DFT results

Compound & Space group & Method & Result \\
\hline
VMo$_{2}$Te$_{6}$ & C2/m, no. 12 & r²SCAN+rVV10 & formation energy -0.31 eV/atom \\
FeGaIrO$_{6}$ & P-31c, no. 163 & HSE06 & sizes of the largest moments within atomic spheres (Fe) 4.07 μB; sizes of the largest moments within atomic spheres (Ir) 1.12 μB; sizes of the largest moments within atomic spheres (O) 0.22 μB \\
Sr4VMoO8 & C2/m & r²SCAN+U & log moment slope with log volume 0.31; hydrostatic bulk modulus 134 GPa \\
La$_{4}$PdCu$_{3}$ & Pmm2, no. 25 & r2SCAN & log moment slope with log volume 1.45; hydrostatic bulk modulus 53.2 GPa \\
LaGd2Mg3Ir2Pt & Amm2 & r2SCAN & formation energy -0.77 eV/atom \\
NiRu$_{4}$P$_{3}$ & P6$_{3}$mc, no. 186 & r2SCAN & field gradient Vzz (Ni) 1.65 ×10²¹ V/m²; field gradient's asymmetry (Ni) 0.00; quadrupole coupling size (Ni) 6.46 MHz; highest NQR line (Ni) 3.23 MHz \\
In$_{11}$Sn & P6/mmm, no. 191 & r2SCAN & resistivity times mean free path along worst axis 10.1 ×10⁻¹⁶ Ω m² \\
Ca$_{2}$Cu$_{6}$As$_{5}$ & I4/mmm, no. 139 & r2SCAN & colour CIELAB (L*) 74; colour CIELAB (a*) -1; colour CIELAB (b*) 5; colour CIELAB (C*) 5 \\
Sc$_{2}$PdGa$_{3}$ & Fmmm, no. 69 & r2SCAN & resistivity times mean free path along worst axis 23.8 ×10⁻¹⁶ Ω m² \\
Na$_{3}$CeSc$_{2}$S$_{6}$ & C2/m, no. 12 & r2SCAN & electron effective mass 0.91 m_e \\
Ca$_{2}$Pd$_{3}$AgGe$_{4}$ & P-4m2, no. 115 & r2SCAN & mean Bader charge (Ca) 1.44 e; mean Bader charge (Pd) -0.78 e; mean Bader charge (Ag) -0.32 e; mean Bader charge (Ge) -0.06 e \\
CrSbO$_{4}$ (chromium antimonate) & P2$_{1}$/c, no. 14 & r²SCAN+U & quadrupole coupling size (Sb) 162 MHz; highest NQR line (Sb) 48.3 MHz \\